{"formula": "eta-Cu3Ti3O", "case": "selenium substitutional on oxygen (Se_O), 1 out of 4", "xc": "vdW-DF-cx", "DOS near EF (about ±0.4 eV) [states/eV per atom]": 0.936}